hexagonal TaMoSe₄ [P-6m2], neutral selenium on the molybdenum site (Se(Mo)), 24-atom cell; PBE+D3(BJ); mean outward relaxation of the nearest neighbours around the defect: 0.099 Å; maximum displacement of a host atom from its unrelaxed position: 0.163 Å
trigonal TaGe₂ [P3₂12], neutral germanium vacancy (V(Ge)), 27-atom cell; PBEsol; mean outward relaxation of the nearest neighbours around the defect: -0.055 Å; maximum displacement of a host atom from its unrelaxed position: 0.228 Å
baddeleyite (ZrO₂), neutral zirconium vacancy (V(Zr)), 24-atom cell; PBEsol; mean outward relaxation of the nearest neighbours around the defect: 0.219 Å; maximum displacement of a host atom from its unrelaxed position: 0.751 Å
trigonal WMoSe₂Te₂ [P3m1], neutral molybdenum vacancy (V(Mo)) (next to 6 Se), 36-atom cell; rev-vdW-DF2; mean outward relaxation of the nearest neighbours around the defect: 0.041 Å; maximum displacement of a host atom from its unrelaxed position: 0.124 Å
monoclinic W₄Se₇Te [Pm], neutral selenium vacancy (V(Se)) (site 4 of 7), 24-atom cell; PBE+D3(BJ); mean outward relaxation of the nearest neighbours around the defect: -0.078 Å; maximum displacement of a host atom from its unrelaxed position: 0.118 Å
hexagonal NaSrAs [P-62m], neutral arsenic vacancy (V(As)) (next to 6 Na and 3 Sr), 27-atom cell; PBEsol; mean outward relaxation of the nearest neighbours around the defect: -0.005 Å; maximum displacement of a host atom from its unrelaxed position: 0.267 Å
rhombohedral Li₂TaNbO₆ [R3], neutral lithium vacancy (V(Li)) (site 1 of 2), 40-atom cell; PBEsol; mean outward relaxation of the nearest neighbours around the defect: 0.104 Å; maximum displacement of a host atom from its unrelaxed position: 0.129 Å
monoclinic Al₅P₄As [Cm], neutral aluminum vacancy (V(Al)) (next to 1 As and 3 P), 30-atom cell; r2SCAN; mean outward relaxation of the nearest neighbours around the defect: 0.005 Å; maximum displacement of a host atom from its unrelaxed position: 0.101 Å
trigonal TaNbW₂C₄ [P3m1], neutral tungsten vacancy (V(W)) (site 1 of 2), 32-atom cell; PBEsol; mean outward relaxation of the nearest neighbours around the defect: -0.018 Å; maximum displacement of a host atom from its unrelaxed position: 0.132 Å
monoclinic Cd₅S₂SeTe₂ [Cm], neutral selenium on the tellurium site (Se(Te)) (site 1 of 2), 30-atom cell; r2SCAN; mean outward relaxation of the nearest neighbours around the defect: -0.134 Å; maximum displacement of a host atom from its unrelaxed position: 0.136 Å
monoclinic Al₄SbPAs₂ [Pm], neutral phosphorus vacancy (V(P)), 32-atom cell; r2SCAN; mean outward relaxation of the nearest neighbours around the defect: -0.161 Å; maximum displacement of a host atom from its unrelaxed position: 0.504 Å
tetragonal Hf₄N₃ [I4/mmm], neutral nitrogen vacancy (V(N)) (site 1 of 2), 35-atom cell; r2SCAN; mean outward relaxation of the nearest neighbours around the defect: 0.040 Å; maximum displacement of a host atom from its unrelaxed position: 0.077 Å
orthorhombic BaCaAu₂Si₂ [Pmm2], neutral calcium vacancy (V(Ca)), 24-atom cell; PBEsol; mean outward relaxation of the nearest neighbours around the defect: 0.217 Å; maximum displacement of a host atom from its unrelaxed position: 0.511 Å
monoclinic Mo₃Ag [P2/m], neutral molybdenum on the silver site (Mo(Ag)), 24-atom cell; r2SCAN; mean outward relaxation of the nearest neighbours around the defect: -0.033 Å; maximum displacement of a host atom from its unrelaxed position: 0.126 Å
W2Mo2SSe7 [P3m1], neutral W-on-Mo antisite (site 2 of 2), 36-atom cell; PBE+D3(BJ); mean outward relaxation of the nearest neighbours around the defect: 0.004 Å; maximum displacement of a host atom from its unrelaxed position: 0.004 Å
monoclinic CdZnW₂O₈ [P2], neutral tungsten vacancy (V(W)) (6-fold site), 24-atom cell; PBEsol; mean outward relaxation of the nearest neighbours around the defect: 0.240 Å; maximum displacement of a host atom from its unrelaxed position: 0.425 Å